DFT results

r2SCAN+rVV10 run on Pt(111) with 8.4 F/nm² on the terrace, etch step *PtF3 + *F → PtF4(g) (the Pt is an adatom, and takes F from the terrace), surface unit cell of 1.07 nm² (remark: not checked against measurements; its electronic state is in doubt; the open-shell product is less sure) finished: overall reaction energy to the desorbed products = 2.32 eV
optB88-vdW//rev-vdW-DF2 run on SiTi (Pnma, No. 62), (011) surface plane, outer planes as cut: Ti2/Si2/Si2/Ti2 at depths of 0.0/0.8/1.4/2.2 Å, axes: 6.5 × 3.6 × 5.0 Å (remark: not checked against measurements) finished: work function Φ = 3.76 eV
LDA run on La–Ti co-doped polar o-phase HfO2 (Pca2_1) with La on 12.5% and Ti on 6.25% of cation sites, compensated by vacancies on 3.12% of O sites, no applied stress, random alloy modelled by one Hf26La4Ti2O62 SQS, single-domain, axis convention: 1 the longest axis, 3 parallel to P on the fluorite-referenced branch (remark: not checked against measurements; the polar phase is strongly distorted) finished: elastic tensor component C44 = 64 GPa, elastic tensor component C55 = 55 GPa, elastic tensor component C66 = 83 GPa
HSE06//r2SCAN+rVV10 run on amine-functionalized monoclinic HfO2(001) with 3.8 NH2/nm² and 3.8 OH/nm², both in bridging sites, after HCl adsorption at 3.8 molecules/nm², surface unit cell of 1.05 nm² (remark: a rebuilt layer, which a real surface needn't reach; the starting surface has a lower form) finished: vacuum potential energy step change from the unmodified surface, relative to the deep-slab potential = -0.04 eV